According to r²SCAN+rVV10 with HSE06 band edges, Pd(111) on YF3(010) (β-YF3 structure) has an electron injection barrier of 4.35 eV.
At the r2SCAN meta-GGA level, Sn_In substitutional defect at the interface between TiN(001) and InP(001) (1.43×10¹⁴ per cm²) (remark: the Fermi level reaches a band edge; an idealized interface; this method failed its lab check on Si and Ge) shows an n-type SBH of 0.04 eV and a p-type SBH of 0.99 eV.
At the r²SCAN with HSE06 band edges level, Si(111) with a ScPd3 overlayer (remark: this method failed its lab check) shows an electron injection barrier of 0.52 eV and a hole injection barrier of 0.60 eV.
According to r²SCAN+rVV10 with HSE06 band edges, a cubic TiRu(110)/rhombohedral GeTe(11-20) stack (remark: this method failed a lab check: a barrier's change between two metals on one substrate) has an electron injection barrier of 0.46 eV.